First-principles data

[HSE12s] WMoO6, sheet, -0.8% biaxial strain in its plane: calculated smallest direct gap = 3.899 eV, orientationally averaged effective hole mass (harmonic average) = 1.059 m_e, energy relative to the unstrained structure = 1.856 meV/atom, mean normal membrane stress (tension positive) = -1.783 N/m
[rVV10] Co₃AgAl₄ [#156]: volume = 14 Å³ per atom
[HSE06+D3(BJ)] HfSn2PtS8 [P2/m]: calculated smallest direct gap = 1.822 eV
[DFT-LDA] CrOF₂ [#123] (remark: not the ground state): volume = 12 Å³ per atom